Simulation summary

1. pristine (001) facet of monoclinic-phase ZrO2, ordered monolayer of the carboxylic acid C19H38O2 (R-COOH → RCOO* + H*, R = octadecyl, H* on a surface anion), molecules packed at 2.48 per nm², 2 to a cell: BEEF-vdW on rev-vdW-DF2 geometries (remark: not checked against measurements; the surface may rebuild to a lower form; includes a rearrangement of the surface) ΔE_rxn per molecule (vs uncoated surface + gas, negative if favourable) -2.80 eV